First-principles data

crystal & case & functional & remark & E(TS) − E(free molecule) − E(empty glass) [eV] & reaction barrier measured from the molecule's most stable state beside the bond [eV] \\
\hline
amorphous hydrogenated silicon carbonitride (a-SiCN:H) containing 39 at.% hydrogen (Si$_{36}$N$_{22}$C$_{28}$H$_{54}$ model) & reaction Si-C + H2S → Si-SH + H-C of one molecule with one Si-C bond, site-averaged over 3 representative bonds & rev-vdW-DF2 on r²SCAN+rVV10 geometries & barely checked against measurements; the glass is a bond-switching model; probably about 0.2 eV too low, to judge by coupled cluster on molecules; many such bonds gave no path & 2.52 & 2.05 \\